Calculated properties

Within PET-MAD-S 1.6 (machine-learned potential), ordered K₀.₅Rb₁.₅PtH₂ [P4̄m2] (-2.4% uniaxial strain along [100], other dimensions held) is found to have a strain energy of 1.728 meV/atom and a uniaxial stress σ (positive in tension) of -0.919 GPa.

Within DD-RSH-CAM, BSiSbN4 [R3] (on the lattice of BSiPN4) is found to have a calculated minimum direct band gap of 6.650 eV.

the barium zinc bismuth phosphide Ba₂Zn₄Bi₃P [C222] (+1.5% biaxial strain in the (001) plane) was studied in PET-MAD-S 1.6 (machine-learned potential) (remark: doubtful: it relaxed to a cell whose proportions differ from the given one's by over 8%), where its volume per atom equals 26.5 Å3/atom.

ZnGa₂GeO₆ [P3̄m1] was studied in rVV10 (remark: without LO-TO splitting), where its highest-frequency Γ mode without LO–TO splitting equals 733 cm-1.

ordered Cs₀.₅Li₀.₅CuBr₂ [I222] was studied in DFT (PBEsol), where its transverse sound velocity v_t of the polycrystalline aggregate equals 1.009 km s⁻¹ and its θ_D from elastic constants equals 107.3 K.

Within hybrid DFT (HSE06), ordered W₀.₅Mo₀.₅O₃ [R3m] (-1% uniaxial strain along [0001]) is found to have a calculated minimum direct band gap of 3.454 eV, a strain energy of 0.666 meV/atom and a uniaxial stress σ (positive in tension) of -1.520 GPa.

Within hybrid DFT (HSE06), Ru₃As₇P₅ [P1] is found to have a calculated VBM–CBM gap of 1.48 eV.

Within rVV10, YZnAsS [R3̄m] (on the lattice of YZnPS) is found to have a lowest ω_opt(Γ) (< 0 if imaginary) of 37.45 cm-1.

Within r²SCAN+D3(BJ), TeS₂ [R3̄m] (+2.4% uniaxial strain along [11-20]) is found to have a calculated minimum direct band gap of 0.529 eV.

Within TASK, the silver rhodium selenide AgRhSe₂ [R3m] is found to have an electron effective mass of 0.23 m_e.

CsCl-type FeSi (+2% biaxial strain in the (001) plane) was studied in PET-MAD-S 1.6 (machine-learned potential), where its lowest ω_opt(Γ) (< 0 if imaginary) equals 322.4 cm-1.

In2SSe2 [I41md] was studied in hybrid DFT (HSE06), where its calculated VBM–CBM gap equals 2.35 eV.

Within mTASK, CaMg2NBi [P4/mmm] is found to have an electron effective mass of 0.09 m_e.

Within PBEsol+SOC, the strontium rhodium oxide SrRhO₃ [Imma] is found to have a mean density of states in a window of roughly ±0.2 eV centred on E_F of 0.716 states/eV per atom, a largest single-site spin moment (m_max) of 0.478 μB and a largest single-atom μ_orb (magnitude) of 0.040 μB.

Ti₄PAsBiSb [P2/m] (+3% biaxial strain in the (001) plane, other dimensions held) was studied in hybrid DFT (HSE06), where its calculated VBM–CBM gap equals 0.00 eV.

Within DFT (r2SCAN), W₃NbC₂N₂ [Pmm2] is found to have a mean density of states in a window of roughly ±0.2 eV centred on E_F of 0.255 states/eV per atom.

Within DFT (r2SCAN), ordered Cd₀.₂Zn₀.₈Te [R3m] is found to have a calculated VBM–CBM gap of 1.43 eV.

LaY₂O₄I [P4/mmm] was studied in hybrid DFT (HSE06), where its calculated VBM–CBM gap equals 3.39 eV.

the beryllium mercury sulfide BeHgS₂ [R3m] was studied in PET-MAD-S 1.6 (machine-learned potential) (remark: without LO-TO splitting), where its highest-frequency Γ mode without LO–TO splitting equals 603 cm-1.

Within MS-PBEl, AuInGeO4 [I-4] is found to have a calculated VBM–CBM gap of 0.00 eV.

Within GW (G0W0 from PBE), Sc2Ti2O7 [C2/m] (on the lattice of Sc2Si2O7) is found to have a calculated VBM–CBM gap of 5.79 eV.

the zirconium sulfide Zr₂S [P6₃/mmc] (+1.5% uniaxial strain along [0001], other dimensions held) was studied in GFN1-xTB (tight binding), where its lowest ω_opt(Γ) (< 0 if imaginary) equals 37.37 cm-1.

zinc-blende CdS (+4.5% shear strain between [110] and [001]) was studied in DFT (r2SCAN), where its strain energy equals 4.156 meV/atom and its tangential stress equals 1.162 GPa.

Within BEEF-vdW, La3YO [Pm-3m] is found to have a volume per atom of 28.3 Å3/atom.